Q: What does rev-vdW-DF2 give for BaCuSi (P63/mmc)?
A: The net magnetization is 0.00 Bohr magnetons per atom.

Q: What does r²SCAN give for CaFe2O4-type strontium yttrium oxide?
A: The net magnetization is 0.00 Bohr magnetons per atom.

Q: What does r²SCAN give for β-BiFeO3 (Pnma)?
A: The net magnetization is 0.00 Bohr magnetons per atom.
Measurements on BiFeO3 (perovskite) find a saturation moment per atom of 0.01 μB (in a saturating field, 5 K, weak ferromagnetism of canted antiferromagnet, epitaxial film, SQUID magnetometry).

Q: What does r²SCAN give for monoclinic Y2IrGa3 (Cm, No. 8)?
A: The net magnetization is 0.00 Bohr magnetons per atom.

Task: estimate the r²SCAN result for orthorhombic HfRhPd4 (Cmmm, No. 65) (remark: the magnetic order is undecided).
Answer: net magnetization 0.00 Bohr magnetons per atom

Task: estimate the r²SCAN result for tetragonal LaY2Mg2 (I4/mmm, No. 139) (remark: the magnetic order is undecided).
Answer: net magnetization 0.13 Bohr magnetons per atom

Task: estimate the r²SCAN result for tetragonal Fe5Ir7 (I-4m2, No. 119).
Answer: net magnetization 0.00 Bohr magnetons per atom

Q: What does r²SCAN give for hexagonal BaRh6Si4 (P-6m2, No. 187)?
A: The net magnetization is 0.00 Bohr magnetons per atom.

Q: What does HSE06+D3 give for Sb2Se (P-3m1)?
A: The net magnetization is 0.00 Bohr magnetons per atom.

Task: estimate the r2SCAN+rVV10 result for cubic K2TcBr6 (Fm-3m, No. 225).
Answer: net magnetization 0.00 Bohr magnetons per atom

Q: What does r²SCAN give for pyrochlore neodymium hafnate (remark: 4f moments left out)?
A: The net magnetization is 0.00 Bohr magnetons per atom.

Task: estimate the revTPSS result for orthorhombic Ti3CN2 (Immm, No. 71).
Answer: net magnetization 0.00 Bohr magnetons per atom